silicon (100) surface, 2×1 dimer reconstruction, with one hydrogen atom on each dimer atom, reaction Ru(PhEt)(Et-chd) → Ru(PhEt)* + Et-chd (Ru(PhEt)(Et-chd) = (1-ethyl-1,4-cyclohexadiene)(ethylbenzene)ruthenium), 1.18 nm² surface unit cell, gas-phase pressure of 10 Pa | transition-state theory on r2SCAN+rVV10 (remark: this method missed its lab check on sticking probabilities; a lower path may exist; from a constrained structure, not a true saddle; other bonds change too; with estimated vibrations) | log₁₀ of the net reaction rate per surface site (s⁻¹) at 150 °C, side reactions ignored: -2.5 | log₁₀ of the net reaction rate per surface site (s⁻¹) at 250 °C, side reactions ignored: -2.8 | log₁₀ of the net reaction rate per surface site (s⁻¹) at 350 °C, side reactions ignored: -3.0 | log₁₀ of the net reaction rate per surface site (s⁻¹) at 450 °C, side reactions ignored: -3.1
silicon vacancy on the (001)-oriented surface of C49-structured ZrSi2 with both Si and Zr in the terminating layer, unreconstructed surface | RPBE + transition-state theory with r2SCAN vibrations (remark: the same calculation in r2SCAN missed its lab check on pure metals' adatoms; this ideal face wouldn't be stable in equilibrium) | log10 D_defect (cm²/s) at 300 °C, ∥ [100]: -9.7 | common logarithm of the surface mass-transport product δD (cm³/s) for diffusion along [100] in stoichiometric material at 100 °C: -33.3 | common logarithm of the surface mass-transport product δD (cm³/s) for diffusion along [100] in stoichiometric material at 300 °C: -25.1 | common logarithm of the surface mass-transport product δD (cm³/s) for diffusion along [100] in stoichiometric material at 400 °C: -22.9